Calculated properties

Within optB86b-vdW on r2SCAN geometries, migration of the palladium interstitial in WC (P-6m2) (remark: not checked against measurements) is found to have a migration barrier within the (001) plane of 1.62 eV, an upper bound on the barrier to 3D long-range migration, E_m of 3.71 eV and a formation energy of the highest transition state for Pd migration, referenced to bulk Pd of 12.91 eV. Within RPBE, diffusion of the Si vacancy along the (112)[1-10] symmetric tilt grain boundary in C11b MoSi2 (remark: not checked against measurements) is found to have a diffusion barrier along [1-10] of 1.09 eV, a diffusion barrier along [11-1] of 1.20 eV, a migration barrier along the easiest direction, referenced to bulk of 0.56 eV and a migration barrier in the easiest direction minus the bulk's, plus the segregation energy of -0.77 eV. Within PBEsol, diffusion of the interstitial F in bulk MnP-type NiSi (remark: not checked against measurements; a path might leave an antisite behind; some host atoms leave their sites in the lowest form) is found to have a migration energy barrier of 0.47 eV. Beryllium diffusion by exchange with a vacancy in RhSi (Pnma) (Si-substitutional, in a pair with V_Si, axes chosen so that c > a > b) was studied in optB86b-vdW on r2SCAN geometries (remark: not checked against measurements; activation energies built on it missed their lab check), where its diffusion barrier along [010] equals 0.78 eV, its upper bound on the barrier to 3D long-range migration, E_m equals 1.67 eV and its peak energy of the highest impurity–vacancy exchange step, measured from the most strongly bound impurity–vacancy pair equals 0.78 eV.